Simulation summary

compound  space group  theory  remark  Hf2SSe2Te–Ti2SSe2Te mixing energy (Pm endmembers as reference) [meV per atom]
HfTi3S2Se4Te2  Cm, #8  PET-MAD-S 1.6 (machine-learned potential)  doubtful: it includes the strain energy of another functional's geometry  13.57
Hf3TiS2Se4Te2  Cm  vdW-DF-C09  doubtful: it includes the strain energy of another functional's geometry  13.88